Computed values

According to r2SCAN, lanthanum deposited on hafnium oxide (remark: a learned potential made the glass; this method failed a lab check: effective work function on HfO₂) has an effective gate work function φ_m,eff of 3.22 eV.

According to r2SCAN+rVV10, cubic copper(I) chloride (100) on an orthorhombic Y3TaO7 (010) substrate has an ideal work of separation (W_sep) of 1.05 J m-2, a minimum atom–atom distance between film and substrate of 1.87 Å and an interfacial dipole of 1.31 eV.

According to r2SCAN+rVV10, tetragonal Sr2Nb5O9 (001) on a cubic magnesium oxide (100) substrate has a minimum atom–atom distance between film and substrate of 2.16 Å and an interfacial dipole of 0.163 eV.

At the r2SCAN+rVV10 level, rhombohedral Bi3Se4 (0001) on a tetragonal bismuth oxyfluoride (001) substrate (remark: this method failed a lab check: work of separation) shows an ideal work of separation (W_sep) of 0.317 J m-2.

According to r2SCAN+U, CaCu2O4 (I41/a) has a volumetric mass density of 5.02 g/cm^3 and a decomposition energy (negative if stable) of -44 meV atom⁻¹.

At the r2SCAN+rVV10 level, P42/mnm MgF2(100) on I-4 InPS4(100), fit 2 shows an ideal work of separation (W_sep) of 0.299 J m-2, a minimum atom–atom distance between film and substrate of 2.26 Å and an interfacial dipole of 0.297 eV.

At the r2SCAN+rVV10 with HSE06 band edges level, cubic gold (111)/rhombohedral boron subphosphide (0001) (remark: this method failed a lab check: a barrier's change between two metals on one substrate) shows an n-SBH of 1.53 eV and a p-SBH of 1.67 eV.

At the r2SCAN+rVV10 with HSE06 band edges level, hexagonal cobalt (10-11)/hexagonal silicon nitride (10-10) (remark: this method failed a lab check: a barrier's change between two metals on one substrate) shows an n-SBH of 3.60 eV and a p-SBH of 2.19 eV.

According to r2SCAN, MgTi3N (Pm-3m) has a −ΔE for reaction with Mg(s) of 0.00 eV per Mg atom and a first-stage gravimetric Mg uptake capacity of 0.0 %.

At the r2SCAN with HSE06 band edges level, CaSi on Cd2SeTe(001) (remark: this method failed a lab check: a barrier's change between two contacts on one III–V crystal; this method failed a lab check: a barrier's change between two nitrides or other such compounds on Si or Ge) shows an n-SBH of -0.407 eV and a p-SBH of 1.50 eV.

According to HSE06 + SOC, InGaSb (In content 25%)/In0.125Al0.875As0.1875Sb0.8125 on a (001) GaSb substrate has a conduction-band offset (In0.125Al0.875As0.1875Sb0.8125 minus In0.25Ga0.75Sb) of 0.537 eV, a valence-band offset (In0.25Ga0.75Sb minus In0.125Al0.875As0.1875Sb0.8125) of 0.549 eV, a calculated band gap of In0.25Ga0.75Sb of 0.400 eV and a calculated band gap of In0.125Al0.875As0.1875Sb0.8125 of 1.49 eV.

At the r2SCAN+rVV10 with HSE06 band edges level, a silicon carbide (110) (F-43m)/tetragonal Ba2ZrO4 (001) heterostructure shows a valence-band offset (SiC minus Ba2ZrO4) of 2.77 eV and a conduction-band offset (SiC minus Ba2ZrO4) of 0.382 eV.

At the r2SCAN+rVV10 level, cubic strontium fluoride (110) on an orthorhombic potassium trisulfide (100) substrate, lattice match 2 shows an ideal work of separation (W_sep) of 0.311 J m-2, a minimum atom–atom distance between film and substrate of 2.56 Å and an interfacial dipole of -1.25 eV.

At the r2SCAN+rVV10 level, the indium (101)–1L-ZrS2 interface shows an unrelaxed work of adhesion of 0.575 J m-2, an interfacial spacing of 2.88 Å, a contact work function of 3.90 eV and a change in E_vac after adding the 2D layer of 1.33 eV.

According to r2SCAN+rVV10, cubic sodium fluoride (100) on a tetragonal CuPN2 (101) substrate has an ideal work of separation (W_sep) of 0.615 J m-2, a minimum atom–atom distance between film and substrate of 1.95 Å and an interfacial dipole of -1.55 eV.

At the r2SCAN+rVV10 with HSE06 band edges level, a hexagonal aluminum nitride (11-20)/orthorhombic disilicon dinitride oxide (100) heterostructure, lattice match 3 shows a valence-band offset (AlN minus Si2N2O) of 0.679 eV and a conduction-band offset (AlN minus Si2N2O) of -0.328 eV.